{"compound": "trigonal Cd4Zn4Se7Te", "space_group": "P3m1, #156", "system": "Sb at the Se position (Sb_Se) (site 7 of 7), doped with 4.76% antimony", "method": "HSE12", "remark": "doubtful", "M_tot per cell [Bohr magnetons]": 0.990}
{"compound": "rhombohedral SrNiSi2", "space_group": "R3m, #160", "system": "neutral H interstitial defect (H_i), 32 atoms per supercell", "method": "r2SCAN", "DOS within ~0.4 eV of EF [states/eV per atom]": 0.264}